Simulation summary

1. Ba3SrMg2P4 (Cm): r2SCAN mean Ba–neighbor distance (7 nearest neighbors) 3.377 Å, mean Sr–neighbor distance (7 nearest neighbors) 3.187 Å